{"compound": "monoclinic gallium indium phosphide (GaInP2)", "space_group": "C2/m", "method": "HSE", "computed energy gap [eV]": 1.15, "expt.": "Ga0.5In0.5P (alloy, F-43m): band gap 1.98 eV"}